Simulation summary

With DFT (r2SCAN), we obtain for AlMo3N5 (P-1) a formation energy of -0.76 eV per atom.

Calculations on orthorhombic CrF₇Sn (Cmme, No. 67) with r²SCAN+U+rVV10 yield a formation energy of -2.79 eV per atom.